{"compound": "am-InGaZnO4", "system": "In atom (neighbours O at 2.10, 2.10, 2.12, 2.15 and 2.18 Å; nearest metal In at 3.19 Å; 4.06 Å from the defect) at interstitial H (charge 0; as H on metal; nearest metals Zn at 2.0 Å, Ga at 2.5 Å, Zn at 2.6 Å, Ga at 2.8 Å and Ga at 3.2 Å)", "method": "HSE06 on r²SCAN geometries", "remark": "a learned potential made the glass; the structure isn't a minimum in HSE06; this method's Ga and In couplings were 30 to 70% too small in two measured radicals; the isotropic part lacks core polarization; this form is never the stable one in HSE06", "isotropic ¹¹⁵In hyperfine coupling [MHz]": 38.5, "principal ¹¹⁵In hyperfine value (smallest in size) [MHz]": 32.1, "principal ¹¹⁵In hyperfine value (middle in size) [MHz]": 32.5, "principal ¹¹⁵In hyperfine value (largest in size) [MHz]": 50.9}
{"compound": "isolated Mn atom on defective free-standing ML 1T-TiS2 (one V_S, upper S sublayer)", "method": "rev-vdW-DF2 on r²SCAN+rVV10 geometries", "remark": "not checked against measurements", "barrier to pass through the sheet from where it lands (from above) [eV]": 1.73, "barrier to pass through the sheet from where it lands (from below) [eV]": 1.64}
{"compound": "NiCl2 (10-14)", "system": "ligand transfer Cl* + CF3COOH → CF3COO* + HCl, which hands CF3COO to a top Ni atom (originally bonded to 5 Cl), 1.44 nm² slab cell", "method": "transition-state theory on rev-vdW-DF2//r²SCAN+rVV10", "remark": "r2SCAN+rVV10 missed its lab check on barriers; a lower path may exist; the products lie above the transition state", "log10 of the rate of crossing the barrier in s⁻¹ (from the gas at 1 Torr, per free site, 150 °C)": -2.5, "log10 of the rate of crossing the barrier in s⁻¹ (from the gas at 1 Torr, per free site, 250 °C)": -2.0, "log10 of the rate of crossing the barrier in s⁻¹ (from the gas at 1 Torr, per free site, 350 °C)": -1.6, "log10 of the rate constant of crossing the barrier in s⁻¹ (from the adsorbed state, 150 °C)": 1.6, "log10 of the rate constant of crossing the barrier in s⁻¹ (from the adsorbed state, 250 °C)": 3.7, "log10 of the rate constant of crossing the barrier in s⁻¹ (from the adsorbed state, 350 °C)": 5.2}
{"compound": "N dangling bond (backed by two Si) near the interface of Si3N4 on Si(001)", "system": "1.6 Å into the amorphous Si3N4 from interface 1, total charge +1, reaction: among the atoms of N-H + H on an anion, a step that breaks Si-Si, N-H and N-H and forms Si-N, Si-H and N-H", "method": "r²SCAN + harmonic transition-state theory", "remark": "one path at one site in one model; a more direct path may be much lower; more than one step, with one saddle converged; only H's modes are counted; no tunnelling; not checked against measurements", "kinetic isotope effect on the forward rate, hydrogen over deuterium (at 125 °C)": 7.6, "kinetic isotope effect on the forward rate, hydrogen over deuterium (at 400 °C)": 3.2, "kinetic isotope effect on the reverse rate, hydrogen over deuterium (at 125 °C)": 3.9, "kinetic isotope effect on the reverse rate, hydrogen over deuterium (at 400 °C)": 2.3}
{"compound": "GaF3(01-12) at its fivefold site", "system": "reaction Ga* + 3 F* + 2 Hacac(g) → Ga vacancy + GaF(acac)2(g) + 2 HF(g) at a top Ga atom (originally bonded to 5 F), 2.01 nm² cell", "method": "ωB97M-V//r²SCAN+rVV10", "remark": "r2SCAN+rVV10 missed its lab check on which materials etch", "overall reaction energy per atom removed [eV]": 3.37}
{"compound": "β-trisilicon tetranitride", "system": "pair made of oxygen at an interstitial site and hydrogen at an interstitial site, net spin moment: 1 μB for charge 0, 0 μB for charge -1, metastable defect configuration for charge -1", "method": "HISS", "remark": "one charge is never the lowest (negative U)", "mass-weighted displacement ΔQ between the charge states (0/-1) [amu^½ Å]": 3.19, "largest displacement of an atom between the charge states (0/-1) [Å]": 0.44}
{"compound": "reaction NiCp(NO)* → Ni(Cp)* + NO* on Si-terminated NiSi2(111)", "method": "rev-vdW-DF2", "remark": "this method puts whole depositions too far uphill; the surface itself rearranges", "reaction energy (each species adsorbed separately) [eV]": -0.44}
{"compound": "structurally distorted (100)-oriented cubic TaN with a bare surface", "system": "surface Ta atom (bonded to 5 N, and to Cl of the adsorbate; 0.6 Å below the adsorbate-free surface's top heavy atom) beside reacted Cl2 (split into 2 × Cl (on Ta)), adsorbed at a surface density of 0.65 × 10¹⁴ per cm²", "method": "r²SCAN ΔSCF on r²SCAN+rVV10 geometries", "remark": "its lab check passed, but had no case like this; the thin slab distorts; the surface is metastable, as it has a lower form; the slab is probably too thin, so it may be 0.4 eV off; other products may be lower", "core-level Ta 4f7/2 binding-energy shift (relative to the substrate's own line) [eV]": -0.25, "initial-state part of the Ta 4f7/2 shift (relative to the substrate's own line) [eV]": -0.31, "final-state (screening) part of the Ta 4f7/2 shift (relative to the substrate's own line) [eV]": 0.06}
{"compound": "polar Pca2₁ phase of ZrO2 with 3.12 cat.% Al and 3.12 cat.% Ta", "system": "zero stress, one Zr30AlTaO64 special quasirandom structure (SQS)", "method": "PBEsol", "remark": "not checked against measurements", "mean optical permittivity": 5.49}
{"compound": "clean Si(001)-2×1 at an in-plane strain of −3.0%", "system": "reaction In (adatom) + Si (top layer) → In (top layer) + Si (adatom) (an adatom's exchange into the top layer), in-plane supercell area 2.22 nm²", "method": "RPBE//r²SCAN+rVV10", "remark": "not checked against measurements", "activation barrier [eV]": 1.41, "reverse barrier [eV]": 0.32, "overall barrier (largest rise from any state to a later one) [eV]": 1.56}
{"compound": "bare TiN(100)", "system": "reaction [C4H7O]* + Ru(tmm)(CO)3 → [C4H7O]Ru(tmm)(CO)2* + CO (Ru(tmm)(CO)3 = tricarbonyl(trimethylenemethane)ruthenium) at a full inhibitor layer of butanal (bound by butanal → C4H7O* + ½ H2; 5.6 per nm²), 1.78 nm² cell", "method": "optB88-vdW//r²SCAN+rVV10", "remark": "not checked against measurements; an unconfirmed saddle", "transition-state energy (relative to the separated reactants) [eV]": 2.25}
{"compound": "single gas-phase pair of neutral Co and Zn atoms", "system": "lowest state identified, atoms colliding head-on, vs. initial relative kinetic energy", "method": "scalar-relativistic Hartree-Fock", "remark": "not checked against measurements", "distance of closest approach (at 3 eV) [Å]": 2.000, "distance of closest approach (at 10 eV) [Å]": 1.570, "distance of closest approach (at 30 eV) [Å]": 1.272, "distance of closest approach (at 100 eV) [Å]": 0.988, "distance of closest approach (at 300 eV) [Å]": 0.755, "distance of closest approach (at 1000 eV) [Å]": 0.533}
{"compound": "OH/MoSi2(110) (tetragonal phase, Mo/Si-terminated)", "method": "r²SCAN+rVV10//rev-vdW-DF2", "remark": "the same calculation in rev-vdW-DF2 missed its lab check", "formation energy (against H2O(g) and H2(g)) [eV]": -0.91}
{"compound": "the gas-phase dissociation AlMe(OH2) → Al(OH2) + CH3", "method": "B2GP-PLYP-D3(BJ)//ωB97X-D3(BJ)", "remark": "not checked against measurements; a structure keeps a stray imaginary mode", "bond dissociation energy at 0 K [eV]": 2.93}
{"compound": "gas-phase dissociative ionization e⁻ + InMe2(NHMe) → InMe(NHMe)⁺ + CH3 + 2 e⁻", "method": "r²SCAN-D4//ωB97X-D3(BJ)", "remark": "not checked against measurements", "thermochemical threshold energy at 0 K [eV]": 8.66}
{"compound": "elementary step Rh(CH2CHCH2)3* → Rh(CH2CHCH2)2* + CH2CHCH2* on Rh(111) at an O precoverage of 5.1 nm⁻²", "system": "slab cell with a surface area of 1.57 nm²", "method": "r²SCAN+rVV10//rev-vdW-DF2", "remark": "the same calculation in rev-vdW-DF2 missed its lab check on clean surfaces' barriers; only an estimate, as no saddle converged; the slab's lower magnetic state isn't used", "activation barrier from the adsorbed reactant [eV]": 0.50}
{"compound": "pre-reaction complex of the gas-phase protolysis RhCl(CO)2 + (CH3)3CNH2 → Rh((CH3)3CNH)(CO)2 + HCl", "system": "multiplicity: singlet", "method": "ωB97X-D3(BJ)", "Rh-Cl distance (bond that the reaction breaks) [Å]": 2.33, "Rh-Cl Mayer bond order (bond that the reaction breaks)": 0.70, "H-N distance (bond that the reaction breaks) [Å]": 1.02, "H-N Mayer bond order (bond that the reaction breaks)": 0.93, "Rh-N distance (bond that the reaction forms) [Å]": 2.13, "Rh-N Mayer bond order (bond that the reaction forms)": 0.40}
{"compound": "3R-MoS2", "space_group": "R3m", "system": "interstitial P", "method": "r²SCAN+rVV10", "remark": "the spin is unsure; a lower state may be missing", "unpaired electrons (charge +3)": 0.0, "unpaired electrons (charge +1)": 0.0, "unpaired electrons (charge 0)": 1, "unpaired electrons (charge -1)": 0.0}
{"compound": "titanium monoaluminide", "space_group": "P4/mmm", "system": "free-standing (001) nanofilm (thickness 1.83 nm), indices of the four-atom cell, 9 atomic layers, both faces Al-terminated, 300 K, current along [100]", "method": "PBEsol on rescaled r²SCAN geometries", "remark": "not checked against measurements", "ballistic conductance per width [G₀/nm]": 16.5, "ballistic conductance per cross-sectional area [×10¹⁵ S/m²]": 0.702, "ratio to the bulk's ballistic conductance per area": 0.785, "ratio to the bulk's conductivity (at the same constant relaxation time)": 0.689}
{"compound": "dipalladium silicide", "space_group": "P-62m", "system": "native palladium interstitial", "method": "PBEsol", "remark": "not checked against measurements; the crystal distorts easily, so it may depend on the cell", "effective formation energy (stoichiometric crystal at 300 °C) [eV]": 0.88}
{"compound": "gas-phase reaction AgCl(py) → AgCl + pyridine", "system": "py: pyridine", "method": "a collision-limit estimate on ωB97M-V//PBE0-D3(BJ)", "remark": "not checked against measurements", "log10 of an upper bound on the high-pressure rate constant in s⁻¹ (200 °C)": 4.0, "log10 of an upper bound on the high-pressure rate constant in s⁻¹ (300 °C)": 6.4, "log10 of an upper bound on the high-pressure rate constant in s⁻¹ (400 °C)": 8.0}
{"compound": "the gas-phase abstraction IrH(CO)4 + H → Ir(CO)4 + H2", "method": "transition-state theory with Eckart tunneling on PBE0-D3(BJ)//ωB97X-D3(BJ)", "remark": "not checked against measurements; strong spin-orbit coupling is left out", "log10 of the rate constant in cm³ molecule⁻¹ s⁻¹ (100 °C, high-pressure limit)": -10.2, "log10 of the rate constant in cm³ molecule⁻¹ s⁻¹ (200 °C, high-pressure limit)": -10.2, "log10 of the rate constant in cm³ molecule⁻¹ s⁻¹ (300 °C, high-pressure limit)": -10.1, "log10 of the rate constant in cm³ molecule⁻¹ s⁻¹ (400 °C, high-pressure limit)": -10.1}
{"compound": "process MoF4(OH)(g) + e⁻ → MoF3(OH)(g) + F⁺(g) + 2e⁻", "method": "CCSD(T)//ωB97X-D3(BJ)", "remark": "not checked against measurements; some of this molecule's thresholds have a large triples correction", "thermochemical threshold energy at 0 K [eV]": 21.66}
{"compound": "single gas-phase pair of neutral V and Cd atoms", "system": "lowest-energy state found, with respect to the isolated atoms", "method": "scalar-relativistic Hartree-Fock", "remark": "not checked against measurements", "interaction energy (0.25 Å apart) [eV]": 11266.1, "interaction energy (0.3 Å apart) [eV]": 7297.3, "interaction energy (0.35 Å apart) [eV]": 4909.7, "interaction energy (0.4 Å apart) [eV]": 3433.6, "interaction energy (0.45 Å apart) [eV]": 2476.5, "interaction energy (0.5 Å apart) [eV]": 1837.7}
{"compound": "gas-phase reaction CH2CO → CH2 + CO", "method": "CCSD(T)//PBE0-D3(BJ)", "remark": "not checked against measurements", "reaction enthalpy at 298 K [kJ/mol]": 319.5}
{"compound": "InAl7N8", "space_group": "Cm", "system": "interstitial Mo, an ordered alloy", "method": "DD-RSH-CAM", "remark": "a lower state may be missing; a further charge may be stable; a charge may not be stable; this method missed its lab check", "highest stable charge [e]": 5}
{"compound": "gaseous MnMe(CO)3", "system": "name: tricarbonyl(methyl)manganese", "method": "B2GP-PLYP-D3(BJ)//ωB97X-D3(BJ)", "remark": "a ground state's spin is unsure", "electronic energy of the triplet relative to the singlet [eV]": 0.86, "electronic energy of the quintet relative to the singlet [eV]": 1.54}
{"compound": "OH-passivated 4H-SiC(0001) (one Si–OH bond per topmost Si)", "system": "reaction OH* + BuSH → SBu* + H2O (BuSH = butanethiol), 0.98 nm² surface unit cell, gas-phase pressure of 10 Pa", "method": "transition-state theory on HSE06-D3(BJ)//r²SCAN+rVV10", "remark": "r2SCAN+rVV10 missed its lab check on sticking probabilities; a higher saddle may lie on the way; on the hexagonally stacked one of this polytype's two terraces", "log10 of the net rate per site in s⁻¹, ignoring competing reactions (150 °C)": -34.6, "log10 of the net rate per site in s⁻¹, ignoring competing reactions (250 °C)": -28.4, "log10 of the net rate per site in s⁻¹, ignoring competing reactions (350 °C)": -24.3, "log10 of the net rate per site in s⁻¹, ignoring competing reactions (450 °C)": -21.2}
{"compound": "wurtzite GaN alloyed with In at 16.7% of the cation sites", "system": "(0001) film, biaxial strain ε = -2%, one quasi-random cation arrangement in a Ga40In8N48 cell", "method": "r²SCAN+rVV10", "mean Born effective charge of Ga (perpendicular to c) [e]": 2.63, "mean Born effective charge of Ga (along c) [e]": 2.79, "mean Born effective charge of In (perpendicular to c) [e]": 2.74, "mean Born effective charge of In (along c) [e]": 2.91, "mean Born effective charge of N (perpendicular to c) [e]": -2.65, "mean Born effective charge of N (along c) [e]": -2.81}
{"compound": "dissociation of adsorbed CH2C(CH2)N into CH2C(CH)N* and H* on Si-terminated TaSi2(10-12)", "method": "RPBE//rev-vdW-DF2", "remark": "the surface itself rearranges", "activation barrier from the adsorbed reactant [eV]": 1.11}
{"compound": "amorphous indium gallium oxide with an atomic In:Ga ratio of 2:1", "system": "Ga atom (bonded to 5 O; to 6 O without the defect; 2.09 Å from the defect) at an O vacancy (charge +2; the missing O was bonded to 3 In and 1 Ga; nearest metals Ga at 2.1 Å, In at 2.2 Å, In at 2.6 Å, In at 2.6 Å and Ga at 3.3 Å)", "method": "r2SCAN", "remark": "not checked against measurements; a learned potential made the glass; without the cell's charged background, about 0.2 eV higher per unit of positive charge; with the core hole its sign may differ", "initial-state Ga 1s binding-energy shift (relative to its element's mean in the defect-free film) [eV]": 0.36, "initial-state Ga 1s binding-energy shift (relative to the same atom without the defect) [eV]": 0.41}
{"compound": "scission of surface-bound CHNH2 into surface-bound NH2 and CH on the Al/Ni termination of NiAl(110)", "method": "rev-vdW-DF2", "remark": "not checked against measurements", "reaction energy (each species adsorbed separately) [eV]": -0.44}